{"formula": "diamond-cubic germanium", "case": "N-C pair (N_Ge–C_Ge), at the measured lattice, charge -2, spin 1/2, about C1 symmetry, nucleus: Ge with 4 Ge at 2.45 to 2.54 Å, 5.61 Å from the atom with the most spin", "xc": "DD-PBE0 on HSE06 geometries", "remark": "probably depends on the cell's size; rough, as it's sensitive to the k-mesh; the isotropic part lacks core polarization", "isotropic component of the germanium-73 hyperfine tensor [MHz]": -20.8, "anisotropic ⁷³Ge hyperfine coupling constant b (A∥ = a + 2b) [MHz]": -3.09}
{"formula": "alpha-quartz GeO2", "sg": "P3121", "case": "Ti on Ge's site, charge +1, spin 1/2, about C1 symmetry, nucleus: Ge with 4 O at 1.71 to 1.85 Å, 1.85 Å from the atom with the most spin", "xc": "DFT-HSE06", "remark": "a lower, rearranged state exists; the isotropic part lacks core polarization", "isotropic component of the germanium-73 hyperfine tensor [MHz]": 11.7, "anisotropic ⁷³Ge hyperfine coupling constant b (A∥ = a + 2b) [MHz]": 0.38}